1. pristine molybdenum (110) substrate, surface Mo atom (bonded to 10 Mo, and to C and Mo of the adsorbate; 0.1 Å above the adsorbate-free surface's top heavy atom) beside intact adsorbed Mo(C6H6)2, adsorbed at an areal density of 0.89/nm²: r2SCAN on r2SCAN+rVV10 geometries (remark: partly dissociated, with a bond stretched by over 18%; at best metastable, as a reacted form is lower) Mo Bader charge (ground state) 0.13 e, Mo Bader charge (core-hole state, incl. hole charge) -0.33 e